Formula	Space group	System	Theory	Remark	Formation energy [eV atom⁻¹]
Ti2Nb4Ni9	P-1	-	DFT-HSE06	doubtful: it includes the strain energy of another functional's geometry	-0.12
Ag2Al3	P-3m1	-	DFT-HSE06	-	0.06
C10H8ClP3	P-1	-	mBEEF	doubtful: it includes the strain energy of another functional's geometry	0.04
SrB2S4	R-3	-	DFT-HSE06	-	-1.02
La4CoBi2	Cmmm	-	DFT-HSE06	-	-0.65
TaHf7	I4/mmm	-	DFT-r2SCAN	doubtful: the cells may differ in a second way, such as a distortion that only some of them made, so their differences needn't come from the stated change	0.18
MnCo2Ni	P4/mmm	-	DFT (LDA)	not the ground state; doubtful	0.00
YZn2O6	P-31m	-	DFT-r2SCAN	-	-1.13
Ti5In3	Cmmm	-	DFT-HSE06	-	-0.14
La2Cr3Si	P63/mmc	-	rev-vdW-DF2	doubtful: it includes the strain energy of another functional's geometry	0.19
MnCoAl4O8	F-43m	-	DFT-r2SCAN	not the ground state	-2.83
Ti3Co3IrAl	C2221	-	DFT-PBEsol	-	-0.61
Li5RhO4	C2/m	-	MACE-MPA-0 (machine-learned potential)	-	-1.67
Cd3Zn4S3Te4	R3m	-	DFT-PBEsol	-	-0.45
TaNb2Mo3	P2/m	-	rMS-RPBEl	doubtful: it includes the strain energy of another functional's geometry	-0.09
α-Zn2V2O7	-	-	DFT-PBEsol	-	-2.08
Mo4Co3Pt3	P3m1	-	DFT-r2SCAN	-	0.10
Hg6Se4TeS	C222	-	SevenNet-l3i5 (machine-learned potential)	-	-0.18
Ba3As2S8	P-3m1	-	DFT-r2SCAN	-	-1.31
Ta4CrFe3	I4/mmm	I4/mmm order with 50% unlike pairs	DFT-PBEsol	-	-0.16
Mn7Os	I4/mmm	-	SevenNet-0 (machine-learned potential)	-	0.00
Mg3Zn4Si2	P-62m	-	PET-OMAD-S (machine-learned potential)	-	-0.08
YGeSi	Cmcm	-	WC	-	-0.67
Fe3GaC2	P63/mmc	-	DFT-HSE06	doubtful	0.55